Q: What does DFT (r2SCAN) give for FeCoSi (Pnma) (under 5 GPa)?
A: The net spin moment is 1.09 μB/atom.